{"formula": "zinc-blende GaP", "lab value": "hole mass 0.67 m_e (300 K)", "xc": "r²SCAN+rVV10, averaged at 300 K", "avg. m_h* [m_e]": 0.40}
{"formula": "In2TeS2", "sg": "Cmc21", "xc": "r²SCAN+rVV10, without spin-orbit coupling, averaged at 300 K, over all directions", "avg. m_h* [m_e]": 2.94}
{"formula": "MgCd4O5", "sg": "P3m1", "xc": "r²SCAN, averaged at 300 K, over all directions", "avg. m_h* [m_e]": 2.21}
{"formula": "Li2CN2", "sg": "I4/mmm", "xc": "r²SCAN+rVV10, without spin-orbit coupling, averaged at 300 K, over all directions", "avg. m_h* [m_e]": 1.28}
{"formula": "stannite CuZn2GaS4", "xc": "r²SCAN, averaged at 300 K, over all directions", "avg. m_h* [m_e]": 1.13}
{"formula": "SrSiN2", "sg": "P21/c", "xc": "r²SCAN, averaged at 300 K, over all directions", "avg. m_h* [m_e]": 1.23}
{"formula": "Ba2CdGe2O7", "sg": "P-421m", "xc": "r²SCAN+rVV10, averaged at 300 K", "avg. m_h* [m_e]": 4.32}
{"formula": "Tl2TeS4", "sg": "P21/c", "xc": "r²SCAN+rVV10, without spin-orbit coupling, averaged at 300 K, over all directions", "avg. m_h* [m_e]": 1.29}
{"formula": "AgCuGa2O4", "sg": "P-6m2", "xc": "r²SCAN, averaged at 300 K, over all directions", "avg. m_h* [m_e]": 3.22}
{"formula": "dolomite-type CaSn(BO3)2", "xc": "r²SCAN, averaged at 300 K, over all directions", "avg. m_h* [m_e]": 3.27}
{"formula": "AgZn2InTe4", "sg": "I-42m", "xc": "r²SCAN+rVV10, without spin-orbit coupling, averaged at 300 K, over all directions", "avg. m_h* [m_e]": 0.48}
{"formula": "Cu2ZnSnS4", "sg": "I-42m", "xc": "r²SCAN+rVV10, averaged at 300 K", "avg. m_h* [m_e]": 0.74}
{"formula": "chalcopyrite BeSiAs2", "sg": "I-42d", "xc": "r²SCAN, without spin-orbit coupling, averaged at 300 K, over all directions", "avg. m_h* [m_e]": 0.36}
{"formula": "CdMnI4", "sg": "C2/m", "xc": "r²SCAN+rVV10, without spin-orbit coupling, averaged at 300 K, over all directions", "avg. m_h* [m_e]": 0.99}
{"formula": "Sm2(CN2)3", "sg": "C2/m", "xc": "r²SCAN+rVV10, without spin-orbit coupling, averaged at 300 K, over all directions", "avg. m_h* [m_e]": 1.92}
{"formula": "rhombohedral Al4C3", "xc": "r²SCAN, averaged at 300 K, over all directions", "avg. m_h* [m_e]": 1.85}
{"formula": "Li2BeSiO4", "sg": "C2221", "xc": "r²SCAN+rVV10, averaged at 300 K", "avg. m_h* [m_e]": 2.66}
{"formula": "Sr2CoNbO6", "sg": "Fm-3m", "xc": "r²SCAN+U, without spin-orbit coupling, averaged at 300 K, over all directions", "avg. m_h* [m_e]": 3.97}
{"formula": "Al2Ge2O7", "sg": "C2/c", "xc": "r²SCAN+rVV10, averaged at 300 K", "avg. m_h* [m_e]": 6.00}
{"formula": "Bi3SbO7", "sg": "P-1", "xc": "r²SCAN, averaged at 300 K, over all directions", "avg. m_h* [m_e]": 3.37}
{"formula": "Au7PS6", "sg": "P213", "xc": "r²SCAN, averaged at 300 K, over all directions", "avg. m_h* [m_e]": 6.55}
{"formula": "ScGaO3", "sg": "C2/m", "xc": "r²SCAN, without spin-orbit coupling, averaged at 300 K, over all directions", "avg. m_h* [m_e]": 3.09}
{"formula": "Be2Sn2As3P", "sg": "C2", "xc": "r²SCAN+rVV10, averaged at 300 K", "avg. m_h* [m_e]": 0.34}
{"formula": "GaSiO3", "sg": "P-31m", "xc": "r²SCAN+rVV10, averaged at 300 K", "avg. m_h* [m_e]": 0.66}